Computed values

| formula | case | theory | remark | result |
|---|---|---|---|---|
| the reaction BF3* → BF2* + F* on W(110) | - | r2SCAN+rVV10//rev-vdW-DF2 | not checked against measurements | reaction energy E_rxn, non-interacting separate adsorbates 0.21 eV |
| surface reaction RhCl(CO)2* → Rh(CO)2* + Cl* on the Si-terminated MnP-type RhSi(011) surface (axes b < a < c) | - | rev-vdW-DF2 | this method puts whole depositions too far uphill | reaction energy E_rxn, non-interacting separate adsorbates -0.63 eV |
| the reaction RhF6* + Si* → RhF5* + SiF* on Rh(111) | - | optB88-vdW//rev-vdW-DF2 | this method puts whole depositions too far uphill | reaction energy E_rxn, non-interacting separate adsorbates -2.92 eV |
| conversion of an adsorbed C5 ring to adsorbed CCCCC on Ru(10-15) | ring-C5: a ring of bare carbon atoms | RPBE//rev-vdW-DF2 | not checked against measurements | reaction energy E_rxn, non-interacting separate adsorbates -1.76 eV |
| amorphous Al2O3 film surface with an areal OH density of 7.2/nm² | reaction C4H11O3Si* + H* → C4H10 + H2O3Si* at a full inhibitor layer of butyltrihydroxysilane (bound by Si(nBu)(OH)3 + OH* → SiC4H11O3* + H2O; 3.6 per nm²), simulation cell cross-section 1.11 nm² | rev-vdW-DF2//r2SCAN+rVV10 | r2SCAN+rVV10 missed its lab check on layers' densities and losses; one patch of a glass that a learned potential made; the slab has a lower form | reaction energy with products adsorbed -0.42 eV; ΔE_rxn (separated products) -0.05 eV; energy required to desorb the gaseous product 0.37 eV |
| Nb(110) bearing 4.9 terrace Cl per nm² | etch step *NbCl4 + *Cl → NbCl5(g) (the Nb is an adatom, and takes Cl from the terrace), 1.23 nm^2 surface supercell | rev-vdW-DF2//r2SCAN+rVV10 | not checked against measurements | E_rxn to the isolated products 5.69 eV |
| step in which adsorbed MoI4 and adsorbed SiCl3 react to give adsorbed MoI3 and adsorbed SiCl3I on Si-terminated tetragonal MoSi2(112) | - | RPBE//rev-vdW-DF2 | this method puts whole depositions too far uphill | reaction energy E_rxn, non-interacting separate adsorbates -0.59 eV |
| H-covered (0001) surface of AlN | reaction GaCl3(g) + H* → GaCl2* + HCl(g) (exchange with a surface group; the molecule's Cl atom bonds to the surface group's H atom, and the rest of the molecule stays on the surface) at a surface Al atom, fractional H surface coverage 0.75, slab supercell with 1.00 nm² surface area per side | rev-vdW-DF2//r2SCAN+rVV10 | not checked against measurements; other bonds change too | reaction energy ΔE, separated reactants → separated products -1.50 eV; reaction energy excluding product desorption (separated reactants to adsorbed products) -1.77 eV; energy of desorption of the gaseous product 0.27 eV |
| splitting of Ti(NH2)F2* into TiF2* + NH2* on the mixed nitrogen/titanium-terminated TiN(100) surface | - | rev-vdW-DF2 | this method puts whole depositions too far uphill | reaction energy E_rxn, non-interacting separate adsorbates 1.03 eV |
| the reaction CH2CN* + O* → CHCN* + OH* on Cu(111) | - | RPBE//rev-vdW-DF2 | not checked against measurements | reaction energy E_rxn, non-interacting separate adsorbates 0.25 eV |
| IrO3(ads) → IrO2(ads) + O(ads) on the Ir(211) surface | - | optB88-vdW//rev-vdW-DF2 | this method puts whole depositions too far uphill | reaction energy E_rxn, non-interacting separate adsorbates -1.39 eV |
| otherwise H-terminated Si(001)-(2×1) | reaction Br* + H* → HBr(g) (recombinative desorption) at neighbouring atoms of two dimers in one row (Si-Br and Si-H), periodic surface cell, 2.36 nm² | RPBE//r2SCAN+rVV10 | not checked against measurements | reaction energy ΔE_r to the isolated products 2.79 eV; reaction energy to the adsorbed products, before desorption 2.72 eV; energy of desorption of the gaseous product 0.08 eV |
| CH3CC_ads → CH2CC_ads + H_ads on aluminum-terminated theta-phase CuAl2(001) | - | rev-vdW-DF2 | not checked against measurements; the surface itself rearranges | reaction energy E_rxn, non-interacting separate adsorbates 0.04 eV |
| Mo(110) bearing 0.9 terrace F per nm² | etch step *MoO2 + *F → MoO2F(g) (the Mo is an adatom, and takes F from the terrace), 1.12 nm^2 surface supercell | RPBE//r2SCAN+rVV10 | not checked against measurements | reaction energy to the adsorbed products, before desorption 0.24 eV; energy of reaction forming the adsorbed product, lowest-energy structure found -0.38 eV |
| hydroxylated α-cristobalite SiO2(101) surface with a single-silanol density of 4.9 OH/nm² | etch step (*O)2SiF2 + HCl(g) + H2O(g) → (*O)SiClF2 + *OH + H2O(g) (HCl breaking the Si-O back bond, with H2O as the proton's relay; once the site has reacted with 1 HF), 1.63 nm^2 surface supercell | ωB97M-V//r2SCAN+rVV10 with a CCSD(T) cluster correction | not checked against measurements | overall reaction energy, separated reactants to separated products 0.40 eV; E(adsorbed products) − E(separated reactants) -0.17 eV |
| elementary step AlH2(N(CH3)2)* → AlH(N(CH3)2)* + H* over the Al/Ni-terminated NiAl(110) slab | - | rev-vdW-DF2 | this method puts whole depositions too far uphill | reaction energy E_rxn, non-interacting separate adsorbates -0.03 eV |
| MoO2Cl2(ads) → MoO2Cl(ads) + Cl(ads) on Si-terminated Mo5Si3(110) | - | optB88-vdW//rev-vdW-DF2 | this method puts whole depositions too far uphill | reaction energy E_rxn, non-interacting separate adsorbates -0.82 eV |
| reaction Co(iPr-dad)2* → Co(CH3CH(CH3)NCHCNCH(CH3)CH3)(iPr-dad)* + H* on Co/Si-terminated CoSi(100) | iPr-dad: 1,4-diisopropyl-1,4-diazabutadiene | RPBE//rev-vdW-DF2 | this method puts whole depositions too far uphill; an adsorbed state has a lower form, perhaps behind a barrier | reaction energy E_rxn, non-interacting separate adsorbates -1.40 eV |
| CHCO(ads) → CHC(ads) + O(ads) on the Co(0001) surface | - | rev-vdW-DF2 | not checked against measurements | reaction energy E_rxn, non-interacting separate adsorbates -0.42 eV |
| dissociation of adsorbed CH2NH2 into adsorbed CHNH2 and H on the Al/Sc-terminated Al3Sc(111) surface | - | rev-vdW-DF2 | not checked against measurements | reaction energy E_rxn, non-interacting separate adsorbates -0.21 eV |
| amorphous HfO2 film surface with an areal OH density of 6.7/nm² | reaction OH* + imidazole → N2C3H3* + H2O, simulation cell cross-section 1.19 nm² | rev-vdW-DF2//r2SCAN+rVV10 | not checked against measurements; one patch of a glass that a learned potential made; other bonds change too | overall reaction energy, separated reactants to separated products 1.11 eV; energy required to desorb the gaseous product 1.79 eV |
| reaction Ti(CH3CH(CH3)O)2* + H* → Ti(CH3CH(CH3)O)* + CH3CH(CH3)OH* on Al-terminated γ-TiAl(110) | - | rev-vdW-DF2 | this method puts whole depositions too far uphill | reaction energy E_rxn, non-interacting separate adsorbates 2.01 eV |
| reaction Pt(Cp)* → Pt(cyclo[CCHCHCHCH])* + H* on Si-terminated PtSi(011) (axes b < a < c) | - | RPBE//rev-vdW-DF2 | this method puts whole depositions too far uphill | reaction energy E_rxn, non-interacting separate adsorbates -0.18 eV |
| reaction Ni(CH3CH(CH3)NCHCNCH(CH3)CH3)(iPr-dad)* → Ni(iPr-dad)* + CH3CH(CH3)NCHCNCH(CH3)CH3* on Si-terminated NiSi2(111) | iPr-dad: 1,4-diisopropyl-1,4-diazabutadiene | RPBE//rev-vdW-DF2 | this method puts whole depositions too far uphill | reaction energy E_rxn, non-interacting separate adsorbates -0.76 eV |
| dissociation of adsorbed CHCNCH into adsorbed CHNCC and H on the Al/Co-terminated CoAl(110) surface | - | optB88-vdW//rev-vdW-DF2 | not checked against measurements | reaction energy E_rxn, non-interacting separate adsorbates 0.31 eV |
| hydrogenated silicon nitride glass (SiN:H, H atomic fraction 20%) represented by Si44N62H26 | reaction Si-N + H2 → Si-H + H-N of one molecule with one Si-N bond, lowest of all such bonds tested | r2SCAN+rVV10 | this method missed its lab check on reaction energies; the glass is a bond-switching model | energy of reaction from the separated gas molecule and glass, negative when energetically favored -0.69 eV |